At the rev-vdW-DF2 level, N2H4* on CH2CHCH2-precovered Ru(0001), 2.9 CH2CHCH2 nm⁻² (lateral cell area: 1.02 nm²) shows a shortest N-Ru distance (adsorbate N, surface Ru) of 2.23 Å, an intra-adsorbate N–H bond length of 1.03 Å and a d(N–N) in the adsorbate of 1.46 Å.